Simulation summary

Calculations on Cs2TaCl6 (P-3m1) with GGA-PBEsol yield an E_f of -1.70 eV per atom. Experiment gives Cs2TaCl6 (Fm-3m) a formation enthalpy of -1711 kJ/mol, or -1.97 eV/atom (single crystal, 298 K).
With r²SCAN, we obtain for WMoRu5Ir (C2) an E_f of -0.15 eV per atom.
With TPSS, we obtain for Ba2LaSbO6 (P4/mmm) (remark: doubtful: it includes the strain energy of another functional's geometry) an E_f of -2.44 eV per atom.
Calculations on Pt3Ge (Imma) with PET-OMat-S (machine-learned potential) yield an E_f of -0.31 eV per atom.
Calculations on Nb6GaSn (Pm-3) with N12 yield an E_f of -0.26 eV per atom.
Calculations on Rb2SnCl4I2 (I4/mmm) with MACE-MPA-0 (machine-learned potential) yield an E_f of -1.41 eV per atom.
Calculations on CrNi6As (P4/mmm) with r²SCAN yield an E_f of -0.07 eV per atom.
Calculations on Ag4InBi (F-43m) with SevenNet-l3i5 (machine-learned potential) yield an E_f of 0.02 eV per atom.
Calculations on Ca3Ag2Ga (P4/mmm) with rMS-RPBEl yield an E_f of -0.32 eV per atom.
Calculations on Ag3AsS3Te (R3m) with r²SCAN yield an E_f of 0.03 eV per atom.
With r²SCAN, we obtain for La4Os4AlGa (C2) an E_f of -0.30 eV per atom.
Calculations on Mg2Au2Ga (Fdd2) with rev-vdW-DF2 (remark: doubtful: it includes the strain energy of another functional's geometry) yield an E_f of -0.41 eV per atom.
With r²SCAN, we obtain for Hf2NbMo3 (R-3m) an E_f of -0.14 eV per atom.
Calculations on TaTiNbW4Cr (R-3m) (R-3m-type order, 0% pairs of dissimilar atoms) with MACE-MPA-0 (machine-learned potential) yield an E_f of 0.00 eV per atom.
Calculations on C6H2Cl2N2O (P2_12_12_1) with DFT-LDA (remark: doubtful: it includes the strain energy of another functional's geometry) yield an E_f of -0.01 eV per atom.
With HSE, we obtain for NaHg2InS4 (Cm) (remark: doubtful: it includes the strain energy of another functional's geometry) an E_f of -0.56 eV per atom.